HSE06 predicts that the MgPdO<sub>3</sub>(11-20) surface in R3c, no. 161 (O-terminated, with 2 O beneath, from the bulk band edges) has an ionization potential of 8.27 eV.
r2SCAN gives the (001) surface of Sc2InSe4 in Cmcm (ending in InSe over Se) a work function of 4.63 eV.
r2SCAN+rVV10 with HSE06 band edges predicts that an aluminum vacancy (V<sub>Al</sub>) in Sr<sub>3</sub>AlSb<sub>3</sub> in Cmce, no. 64 (under the most favorable growth conditions for the defect) (remark: further charges may be stable) has a formation energy with Fermi level at valence band top (charge +3) of 1.74 eV, a formation energy with Fermi level at valence band top (charge +2) of 1.64 eV, a formation energy with Fermi level at valence band top (charge +1) of 1.57 eV, a formation energy with Fermi level at valence band top (charge 0) of 1.78 eV, a formation energy with Fermi level at valence band top (charge -1) of 1.80 eV and a formation energy with Fermi level at valence band top (charge -2) of 2.22 eV.
r2SCAN predicts that a neutral oxygen vacancy (V<sub>O</sub>) in TiSn<sub>2</sub>O<sub>4</sub> in P4<sub>2</sub>/mbc, no. 135 (at (0.34, 0.84, 0.25), Wyckoff 8g, in the O-rich regime) has a formation energy of 4.30 eV.
r2SCAN predicts that a random alloy of Y5Ge2.25In0.75 in P63/mcm has a formation energy of -0.82 eV/atom.
HSE06 predicts that N on O's site in CaC2O4 in Pmna (site 8i at 0.18 0.05 0.39) has a transition level above valence band (+1/0) of 2.65 eV, a transition level below conduction band (+1/0) of 2.28 eV, a transition level above valence band (0/-1) of 3.03 eV and a transition level below conduction band (0/-1) of 1.90 eV.
r2SCAN gives a hole trapped by its own lattice distortion in LaSb<sub>3</sub>O<sub>9</sub> in Cmcm, no. 63 a trapping energy of 0.43 eV, a level above valence band of 1.56 eV, a distortion energy of 1.13 eV and a hopping barrier of 0.18 eV.
r2SCAN with HSE06 band edges gives a silver vacancy (V<sub>Ag</sub>) in AgInW<sub>2</sub>O<sub>8</sub> in P2/c, no. 13 (under the most favorable growth conditions for the defect) (remark: further charges may be stable) a formation energy with Fermi level at valence band top (charge 0) of 1.54 eV and a formation energy with Fermi level at valence band top (charge -1) of 2.28 eV.
r2SCAN with HSE06 band edges gives oxygen-site carbon (C<sub>O</sub>) in β-CaB<sub>4</sub>O<sub>7</sub> (4b (0.23, 0.86, 0.66)) (remark: further charges may be stable) a transition level above valence band (+4/+2) of 1.75 eV, a transition level below conduction band (+4/+2) of 6.84 eV, a transition level above valence band (+2/+1) of 2.04 eV, a transition level below conduction band (+2/+1) of 6.55 eV, a transition level above valence band (+1/0) of 2.09 eV and a transition level below conduction band (+1/0) of 6.50 eV.
r2SCAN with HSE06 band edges gives a sulfur vacancy (V<sub>S</sub>) in CuInSeS in Cc, no. 9 (under the most favorable growth conditions for the defect) a formation energy with Fermi level at valence band top (charge 0) of 1.36 eV, a formation energy with Fermi level at valence band top (charge -1) of 2.79 eV and a formation energy with Fermi level at valence band top (charge -2) of 4.32 eV.
r2SCAN predicts that the V<sub>5</sub>Ge<sub>3</sub>(10-11) surface in P6<sub>3</sub>/mcm, no. 193 (terminated by half a layer of V, with Ge, V, VGe, V, Ge, 2 V and Ge beneath) has a surface energy of 1.94 J/m2.
r2SCAN+rVV10 with HSE06 band edges predicts that Cl vacancy in Mg2BrCl3 in R-3m (in the growth that favours it most) (remark: further charges may be stable) has a formation energy with Fermi level in mid gap of 0.38 eV.
r2SCAN gives the (001) surface of wadsleyite (Mg2SiO4) in Imma (ending in half a plane of Mg2O8 over Mg) a surface energy of 1.58 J/m2.
HSE06 predicts that Au on Si's site next to interstitial Si in diamond cubic Si in Fd-3m (remark: Au_Si–Si_i(+1) has rearranged away from the named sites) has a binding energy (positive if they attract) (Fermi level at the valence band's top) of 2.58 eV and a binding energy (positive if they attract) (Fermi level at mid-gap) of 3.34 eV.
HSE06 predicts that Mg on Hf's site next to Si on Hf's site in HfO2 in Pca21 (remark: the host may rearrange around Mg_Hf–Si_Hf(0)) has a net spin moment (charge 0) of 0 μB.
HSE06 predicts that the fluorine–vacancy complex (F<sub>O</sub>–V<sub>Al</sub>) in alpha-Al<sub>2</sub>O<sub>3</sub> in R-3c, no. 167 has a net spin moment (charge 0) of 2 μB, a net spin moment (charge -1) of 1 μB and a net spin moment (charge -2) of 0 μB.